Calculated properties

1. poitevinite (CuSO4·H2O): r2SCAN+U nearest neighbours (H–O) 0.98 Å, nearest neighbours (S–O) 1.45 Å, nearest neighbours (Cu–O) 1.95 Å